Simulation summary

HSE06 on r2SCAN geometries predicts that P63mc GaN containing 1.2×10²¹ cm⁻³ of Sn_N substitutional defects (2.78% of N sites) (periodically repeated neutral dopants, lattice constants fixed at the undoped r2SCAN values, no SOC) (remark: not checked against measurements) has a calculated mean energy of the lowest majority-spin Sn p level in the gap (above the valence band edge) of 1.09 eV, a calculated bottom of the lowest majority-spin Sn p level in the gap (above the valence band edge) of 1.09 eV, a calculated top of the lowest majority-spin Sn p level in the gap (above the valence band edge) of 1.09 eV, a filling of the lowest majority-spin Sn p level in the gap of 100 % and a share on Sn of the lowest majority-spin Sn p level in the gap of 38 %.